CFI⁻ formation by electron attachment to gas-phase CF2I with loss of a neutral fluorine atom was studied in PBE0-D3(BJ)//ωB97X-D3(BJ) (remark: not checked against measurements), where its 0 K thermochemical threshold energy equals 2.62 eV.
the gas-phase dissociative ionization e⁻ + SiPh(OMe)3 → SiPh(OMe)2 + OCH3⁺ (rearranged) + 2 e⁻ was studied in B2GP-PLYP-D3(BJ)//ωB97X-D3(BJ) (remark: not checked against measurements), where its 0 K thermochemical threshold energy equals 12.42 eV.
the gas-phase dissociative electron attachment e⁻ + FeCp(CO) → Fe(CO) + Cp⁻ was studied in PBE0-D3(BJ)//ωB97X-D3(BJ) (remark: not checked against measurements; a ground state's spin is unsure), where its 0 K thermochemical threshold energy equals 2.20 eV.
Within CCSD(T)//ωB97X-D3(BJ), the gas-phase dissociative ionization e⁻ + MoMeF2 → MoF2⁺ + CH3 + 2 e⁻ (remark: not checked against measurements) is found to have a 0 K thermochemical threshold energy of 11.45 eV.
Within B2GP-PLYP-D3(BJ)//ωB97X-D3(BJ), the gas-phase dissociative electron attachment e⁻ + FeI(CO)3 → FeI(CO)2⁻ + CO (remark: not checked against measurements; the double hybrid and the other functionals disagree; a ground state's spin is unsure) is found to have a 0 K thermochemical threshold energy of -0.47 eV.
the gas-phase reaction e + InH3(CO) → CO⁺ + InH3 + 2e was studied in CCSD(T)//ωB97X-D3(BJ) (remark: not checked against measurements), where its 0 K thermochemical threshold energy equals 14.22 eV.
the gas-phase reaction e + IrO2I2 → IrOI2 + O⁺ + 2e was studied in ωB97M-V//ωB97X-D3(BJ) (remark: not checked against measurements), where its 0 K thermochemical threshold energy equals 17.02 eV.
the gas-phase dissociative ionization e⁻ + PtMe2(cod) → PtMe(cod) + CH3⁺ + 2 e⁻ (cod: 1,5-cyclooctadiene) was studied in PBE0-D3(BJ)//ωB97X-D3(BJ) (remark: not checked against measurements), where its 0 K thermochemical threshold energy equals 12.98 eV.
the gas-phase dissociative electron attachment e⁻ + C2HF3 → CHF=CF + F⁻ (parent molecule: trifluoroethylene) was studied in PBE0-D3(BJ)//ωB97X-D3(BJ) (remark: not checked against measurements), where its 0 K thermochemical threshold energy equals 2.18 eV.
Within r2SCAN-D4//ωB97X-D3(BJ), the gas-phase dissociative electron attachment e⁻ + CHFI2 → CHFI + I⁻ (remark: not checked against measurements) is found to have a 0 K thermochemical threshold energy of -1.06 eV.
the gas-phase ion-pair formation e⁻ + EtCp → C5H4⁻ (SMILES [C]1C=CC=C1) + C2H5⁺ + e⁻ (parent molecule: ethylcyclopentadienyl radical) was studied in ωB97M-V//ωB97X-D3(BJ) (remark: not checked against measurements), where its 0 K thermochemical threshold energy equals 10.74 eV.
the gas-phase ion-pair formation e⁻ + Ge(allyl)Me3 → Ge(allyl)Me2⁺ + CH3⁻ + e⁻ was studied in B2GP-PLYP-D3(BJ)//ωB97X-D3(BJ) (remark: not checked against measurements), where its 0 K thermochemical threshold energy equals 9.45 eV.